formula & case & functional & remark & isotropic ¹H hyperfine coupling [MHz] & principal ¹H hyperfine value (smallest in size) [MHz] & principal ¹H hyperfine value (middle in size) [MHz] & principal ¹H hyperfine value (largest in size) [MHz] \\
\hline
low-density amorphous InGaZnO₄ (5.53 g/cm³) & H atom (neighbours Ga at 1.66 Å (which has 3 O), Zn at 1.75 Å (3 O); nearest O at 2.65 and 2.68 Å) at an O vacancy holding one H (charge 0; as H on metal; the missing O was bonded to 1 In, 1 Ga and 2 Zn; nearest metals Ga at 1.9 Å, Zn at 2.0 Å, In at 2.2 Å, Zn at 2.7 Å and Ga at 3.5 Å) & HSE06 on r2SCAN geometries & not checked against measurements; a learned potential made the glass; it may ionize in a larger cell; this form is never the stable one in HSE06 & 26.8 & 21.4 & 22.3 & 36.6 \\